With rMS-RPBEl, we obtain for Si$_5$C$_3$ (R3m, no. 160) ([0001] axis strained uniaxially by +2%) a DOS near E$_F$ (about ±0.2 eV) of 0.167 states/eV per atom.